{"compound": "Pt5AgSi", "space_group": "P4/mmm, no. 123", "method": "RPBE", "remark": "not checked against measurements", "squared Drude plasma energy (along a) [eV²]": 33.0, "squared Drude plasma energy (along c) [eV²]": 29.1}
{"compound": "CaPd5", "space_group": "P6/mmm, no. 191", "method": "r2SCAN+SOC", "remark": "not checked against measurements", "squared Drude plasma energy (along a) [eV²]": 20.0, "squared Drude plasma energy (along c) [eV²]": 32.1}